DFT results

With r²SCAN, we obtain for Zn₃InAlO₆ in R3m (-3.6% uniaxial strain along [1-100]) a total energy per atom referenced to zero strain of 7.472 meV/atom and an applied uniaxial stress (σ > 0 for tension) of -5.443 GPa.